Calculated properties

formula  space group  system  method  substitution energy [eV]
Sc<sub>3</sub>CoGa<sub>3</sub>Ge<sub>2</sub>  #157  aluminum-for-germanium substitution, 1 in 6  PET-OMat-S (machine-learned potential)  0.7
Ge<sub>3</sub>Si<sub>5</sub>  #10  phosphorus-for-silicon substitution (site 3 of 5), 1 in 20  HSE06  0.5